DFT results

Crystal & Symmetry & Theory & Remark & Energy of mixing from In3Ga2As5 and In3Al2As5 in the Imm2 structure [meV/atom] \\
\hline
In3AlGaAs5 & Cm & PBE0 & doubtful: it includes the strain energy of another functional's geometry & 0.142 \\